Computed values

AgO4I (#121)
functional: PBE+D3(BJ)
remark: without LO-TO splitting
highest phonon wavenumber at q = 0 (without LO–TO splitting): 764 cm-1

SnGe2O6 (#5), +2% biaxial strain parallel to (010)
functional: MACE-MPA-0 (machine-learned potential)
average volume per atom: 16.2 Å3/atom

Nb2S5 (#139)
functional: vdW-DF-cx
calculated energy gap: 0.00 eV

cadmium(II) fluoride, freestanding sheet
functional: PBE
electron affinity (EA): 4.94 eV

In6AgNi5 (#47)
functional: PBE
calculated energy gap: 0.00 eV

1T-platinum(IV) selenide
functional: PBE+D3(BJ)
compression modulus: 70 GPa

indium(I) oxide (#224)
functional: PBEsol+SOC
average volume per atom: 21.1 Å3/atom

magnesium metasilicate ilmenite, -3% (0001) biaxial strain, out-of-plane dimension fixed
functional: HSE06
calculated energy gap: 8.42 eV
experimental value: unstrained MgSiO3 (enstatite, Pbca): band gap 8.8 eV (300 K, normal-incidence specular reflectance)

AlSc2Ga3PN5 (#143), +1.5% biaxial strain parallel to (11-20)
functional: LDA
direction-averaged hole mass mh (harmonic mean): 0.657 m_e

Sr2NaSiI (#99)
functional: PET-MAD-S 1.6 (machine-learned potential)
average volume per atom: 42.1 Å3/atom

SnAl2PbO6 (#164), lattice fixed to that of PbAl2GeO6
functional: PBE+D3(BJ)
near-Fermi-level density of states (DOS, window half-width ≈ 0.2 eV): 0.095 states/eV per atom

lithium hydrogen sulfide (#40), shear strain of +4.5% between the [001] and [010] directions
functional: PBEsol
mean nearest-neighbor separation: 1.721 Å
d_min(S–first shell): 1.361 Å
maximum first-shell bond length around sulfur: 1.362 Å